iron monostannide (Cmmm, No. 65); DFT (r2SCAN); density of states within about 0.4 eV of the Fermi energy 0.513 states/eV per atom; spin polarization near E_F -11.77 %; maximum site-projected spin moment 2.417 μ_B; vs measured: FeSn (P6/mmm): ordered moment 1.55 μB (for Fe, 4.2 K)
WP2 (Cmc21), Te substituting for P (4-fold site), 1 in 24; DFT (r2SCAN); lattice parameter a 3.196 angstrom; unit cell dimension b 11.26 angstrom; c-axis lattice parameter 5.027 angstrom; average distance from the impurity site to its closest neighbour 2.394 angstrom; volumetric strain based on volume per atom 1.896 %